First-principles data

Task: estimate the PET-OMat-S (machine-learned potential) result for trigonal Cd3SnS2Te2 (space group P3m1) (P = 6 GPa).
Answer: volume 28.7 Å³/atom

Q: What does GGA-PBEsol give for cubic Li3VSe4 (lithium vanadium selenide) (space group P-43m)?
A: The volume is 28.5 Å³/atom.

Task: estimate the r²SCAN result for cubic intermetallic V3Mo5 (space group Im-3m).
Answer: volume 14.7 Å³/atom

Task: estimate the r²SCAN result for rhombohedral intermetallic LaCa (space group R-3m).
Answer: volume 39.9 Å³/atom